{"formula": "Sr2Cd15Sn2", "sg": "#166", "xc": "DFT (r2SCAN)", "highest vibration at Γ, without the longitudinal shift [cm⁻¹]": 158, "lowest optical vibration [cm⁻¹]": 30, "frequency of Sr in step with its own copies [cm⁻¹]": 92.6}
{"formula": "Mg3Au2Zn", "sg": "#164", "case": "(11-20)-oriented surface", "xc": "DFT (r2SCAN)", "work function [eV]": 3.98}
{"formula": "zircon-type ScAsO4", "sg": "#141", "xc": "r²SCAN0", "net moment [μB per atom]": 0.00}
{"formula": "Ba2HfSnO6", "sg": "Fm-3m", "case": "temperature: 300", "xc": "hybrid DFT (HSE06)", "lattice thermal conductivity in its best direction at 300 K by the Boltzmann equation in HSE06 [W/(m K)]": 8.34, "mean lattice thermal conductivity with one isotope of each element at 300 K by the Boltzmann equation in HSE06 [W/(m K)]": 8.41, "share of the heat-carrying phonons' scattering that is by four-phonon collisions at 300 K by the Boltzmann equation in HSE06 [%]": 13.2, "free path beyond which half of the heat is carried at 300 K by the Boltzmann equation in HSE06 [nm]": 16.2, "lattice thermal conductivity along a at 300 K by the Boltzmann equation in HSE06 [W/(m K)]": 8.34, "lattice thermal conductivity along b at 300 K by the Boltzmann equation in HSE06 [W/(m K)]": 8.34}
{"formula": "Ba3Ga3N5", "sg": "C2/c", "xc": "DFT (r2SCAN)", "bulk modulus [GPa]": 85}
{"formula": "YAgCr2O8", "sg": "#119", "xc": "r²SCAN+U", "volume [Å³ per atom]": 13.3}
{"formula": "L12 FeNi3", "sg": "#221", "case": "j: 0.3, double counting: fixed, bands: r2scan, kelvin: 600", "xc": "r²SCAN+DMFT at 600 K with J = 0.3 eV and a fixed double counting", "remark": "with mostly assumed scattering", "paramagnet's electronic thermal conductivity at 600 K by DMFT [W/(m K)]": 44.0}
{"formula": "Ga4Te", "sg": "#87", "xc": "DFT (PBEsol)", "density [g/cm³]": 6.54, "energy above competing phases [meV/atom]": 166, "states at Fermi level [per eV per atom]": 0.39}